Simulation summary

r2SCAN+rVV10 gives a rutile-type TiO$_{2}$–SiO$_{2}$ superlattice with (101) interfaces (1 + 1 cation layers per period, relaxed at zero stress, P21) (remark: not checked against measurements) an effective coordination number of Si of 5.9, a largest displacement of Si from its ideal site of 0.05 Å and a largest displacement of O from its ideal site of 0.16 Å. r2SCAN+rVV10 gives Si-substituted rutile TiO$_{2}$ (1 Si_Ti per 8-f.u. cell) ((110) film, +2% epitaxial strain, C2 structure) (remark: not checked against measurements; for one orientation of the dopants) an effective coordination number of Si of 5.1, a largest displacement of Si from its ideal site of 0.23 Å and a largest displacement of O from its ideal site of 0.18 Å. r2SCAN+rVV10 predicts that antipolar orthorhombic (Pbca) ZrO2 with Si on 6.25% of the cation sites (clamped to the polar phase's (111) plane at -3% biaxial strain, in its own lowest orientation, one quasi-random Zr30Si2O64 cell) has an effective coordination number of Si of 4.8, a mean bond length of Si of 1.763 Å, an effective coordination number of Zr of 6.7, a mean bond length of Zr of 2.127 Å, an effective coordination number of O of 3.1 and a mean bond length of O of 2.082 Å. r2SCAN+rVV10 predicts that P21/c ZrO$_{2}$ containing clusters of neighboring substitutional Si atoms at an overall cation fraction of 12.5% (no external stress, supercell composition Zr$_{28}$Si$_{4}$O$_{64}$) (remark: the monoclinic phase is strongly distorted) has an effective coordination number of Si of 5.0, a mean bond length of Si of 1.734 Å, an effective coordination number of Zr of 6.4, a mean bond length of Zr of 2.129 Å, an effective coordination number of O of 2.9 and a mean bond length of O of 2.045 Å. r2SCAN+rVV10 predicts that a rutile-type TiO$_{2}$–SiO$_{2}$ superlattice with (001) interfaces (3 and 1 cation planes in turn, stress-free, space group Amm2) (remark: not checked against measurements) has an effective coordination number of Si of 6, a largest displacement of Si from its ideal site of 0.00 Å and a largest displacement of O from its ideal site of 0.13 Å. r2SCAN+rVV10 gives monoclinic HfO$_{2}$, space group P21/c, with Si substituted on 6.25% of the cation sublattice (in-plane lattice fixed to the polar phase's (001) plane at +1% biaxial strain, most stable orientation of this phase, one Hf$_{30}$Si$_{2}$O$_{64}$ special quasirandom structure) an effective coordination number of Si of 4.5, a mean bond length of Si of 1.727 Å, an effective coordination number of Hf of 6.5, a mean bond length of Hf of 2.111 Å, an effective coordination number of O of 3.1 and a mean bond length of O of 2.068 Å. r2SCAN+rVV10 predicts that a rutile-type TiO$_{2}$–SiO$_{2}$ superlattice with (100) interfaces (2 and 1 cation planes in turn, stress-free, space group Pnnm) (remark: not checked against measurements) has an effective coordination number of Si of 5.9, a largest displacement of Si from its ideal site of 0.00 Å and a largest displacement of O from its ideal site of 0.17 Å. r2SCAN+rVV10 gives tetragonal (P42/nmc) Hf0.5Zr0.5O2 with Si on 12.5% of the cation sites (stress-free, one quasi-random Hf14Zr14Si4O64 cell) (remark: the tetragonal cell is distorted, and is tetragonal only on average) an effective coordination number of Si of 4.2, a mean bond length of Si of 1.680 Å, an effective coordination number of Hf of 6.5, a mean bond length of Hf of 2.126 Å, an effective coordination number of Zr of 6.2 and a mean bond length of Zr of 2.127 Å. r2SCAN+rVV10 gives zinc blende Al0.75Sc0.25N with Zn on 2.08% of the cation sites and Si on 2.08% of the cation sites (stress-free, one quasi-random Al34Sc12SiZnN48 cell) an effective coordination number of Si of 4.0, a mean bond length of Si of 1.787 Å, an effective coordination number of N of 3.8 and a mean bond length of N of 1.930 Å. r2SCAN+rVV10 predicts that tetragonal (P42/nmc) Hf0.5Zr0.5O2 with Si on 6.25% of the cation sites (clamped to the polar phase's (001) plane at -3% biaxial strain, in its own lowest orientation, one quasi-random Hf15Zr15Si2O64 cell) (remark: the tetragonal cell is distorted, and is tetragonal only on average) has an effective coordination number of Si of 4.0, a mean bond length of Si of 1.660 Å, an effective coordination number of Hf of 6.2, a mean bond length of Hf of 2.102 Å, an effective coordination number of Zr of 6.6 and a mean bond length of Zr of 2.133 Å. r2SCAN+rVV10 gives monoclinic P21/c HfO$_{2}$ co-doped with Si (6.25%) and Ce (6.25%) on the cation sublattice (zero stress, one Hf$_{28}$Si$_{2}$Ce$_{2}$O$_{64}$ special quasirandom structure (SQS)) an effective coordination number of Si of 4.4, a mean bond length of Si of 1.717 Å, an effective coordination number of Hf of 6.4, a mean bond length of Hf of 2.116 Å, an effective coordination number of Ce of 6.4 and a mean bond length of Ce of 2.245 Å. r2SCAN+rVV10 predicts that tetragonal (P42/nmc) ZrO2 with Si on 6.25% of the cation sites and Sn on 6.25% of the cation sites (stress-free, one quasi-random Zr28Si2Sn2O64 cell) (remark: the tetragonal cell is distorted, and is tetragonal only on average) has an effective coordination number of Si of 4.0, a mean bond length of Si of 1.663 Å, an effective coordination number of Zr of 6.2, a mean bond length of Zr of 2.132 Å, an effective coordination number of Sn of 6.3 and a mean bond length of Sn of 2.094 Å. r2SCAN+rVV10 predicts that Si-substituted rutile TiO$_{2}$ (1 Si_Ti per 8-f.u. cell) (P1 structure, (110) film constrained to the RuO$_{2}$ lattice) (remark: not checked against measurements; for one orientation of the dopants) has an effective coordination number of Si of 6, a largest displacement of Si from its ideal site of 0.01 Å and a largest displacement of O from its ideal site of 0.20 Å. r2SCAN+rVV10 gives Si-alloyed polar Pca2₁ ZrO$_{2}$ with Si on 3.12% of cation sites (zero stress, one Zr$_{31}$SiO$_{64}$ special quasirandom structure (SQS)) an effective coordination number of Si of 4.9, a mean bond length of Si of 1.790 Å, an effective coordination number of Zr of 6.6, a mean bond length of Zr of 2.139 Å, an effective coordination number of O of 3.2 and a mean bond length of O of 2.117 Å. r2SCAN+rVV10 predicts that Si-doped t-HfO$_{2}$ (P42/nmc) with 6.25% cation substitution and 3.12% of O sites vacant, the vacancies left uncompensated (zero stress, one Hf$_{30}$Si$_{2}$O$_{62}$ special quasirandom structure (SQS)) has an effective coordination number of Si of 4.0, a mean bond length of Si of 1.670 Å, an effective coordination number of Hf of 6.3, a mean bond length of Hf of 2.124 Å, an effective coordination number of O of 3.0 and a mean bond length of O of 2.064 Å. r2SCAN+rVV10 predicts that Si-doped antipolar orthorhombic Pbca HfO$_{2}$ with 12.5% of the cation sites occupied by Si (zero stress, one Hf$_{28}$Si$_{4}$O$_{64}$ special quasirandom structure (SQS)) has an effective coordination number of Si of 4.4, a mean bond length of Si of 1.721 Å, an effective coordination number of Hf of 6.7, a mean bond length of Hf of 2.126 Å, an effective coordination number of O of 2.9 and a mean bond length of O of 2.026 Å.